{"compound": "monoclinic Sr6AsN", "space_group": "No. 12", "method": "HISS", "remark": "without LO-TO splitting", "highest optical phonon frequency at Γ [cm^-1]": 274}
{"compound": "rhombohedral Cu3Pd", "space_group": "No. 166", "method": "PET-OMat-S (machine-learned potential)", "remark": "without LO-TO splitting", "highest optical phonon frequency at Γ [cm^-1]": 251}
{"compound": "cubic HgO2", "space_group": "No. 205", "system": "10 GPa", "method": "BEEF-vdW", "remark": "without LO-TO splitting", "highest optical phonon frequency at Γ [cm^-1]": 794}
{"compound": "Cs2POF5", "space_group": "I4mm", "method": "SevenNet-l3i5 (machine-learned potential)", "remark": "without LO-TO splitting", "highest optical phonon frequency at Γ [cm^-1]": 1010}
{"compound": "LiBiTi2O6", "space_group": "Pmm2", "method": "SevenNet-l3i5 (machine-learned potential)", "remark": "without LO-TO splitting", "highest optical phonon frequency at Γ [cm^-1]": 769}
{"compound": "trigonal Zn3Ga3Si2TaO14", "space_group": "No. 150", "method": "SevenNet-0 (machine-learned potential)", "remark": "without LO-TO splitting", "highest optical phonon frequency at Γ [cm^-1]": 999}
{"compound": "triclinic C5H3ClN2O2", "space_group": "No. 1", "system": "2 GPa", "method": "HSE06+D3(BJ)", "remark": "without LO-TO splitting", "highest optical phonon frequency at Γ [cm^-1]": 3262}
{"compound": "Hf3Zn2Ga", "space_group": "P-3m1", "method": "DFT (PBEsol)", "remark": "without LO-TO splitting", "highest optical phonon frequency at Γ [cm^-1]": 202}
{"compound": "orthorhombic ordered Sn0.75Si0.25O2", "space_group": "No. 71", "method": "PET-OMat-S (machine-learned potential)", "remark": "without LO-TO splitting", "highest optical phonon frequency at Γ [cm^-1]": 768}
{"compound": "hexagonal LaFBr2", "space_group": "No. 194", "system": "-0.75% axial strain in the [11-20] direction", "method": "PBEsol+D3(BJ)", "remark": "doubtful: it relaxed to a cell whose proportions differ from the given one's by over 8%; without LO-TO splitting", "highest optical phonon frequency at Γ [cm^-1]": 358}
{"compound": "trigonal Ti3S4Te2", "space_group": "No. 156", "system": "using the Zr3S4Te2 cell parameters", "method": "r²SCAN+D3(BJ)", "remark": "without LO-TO splitting", "highest optical phonon frequency at Γ [cm^-1]": 319}
{"compound": "tetragonal BaRu2C2", "space_group": "No. 139", "system": "using the BaFe2C2 cell parameters", "method": "PET-OMat-S (machine-learned potential)", "remark": "without LO-TO splitting", "highest optical phonon frequency at Γ [cm^-1]": 596}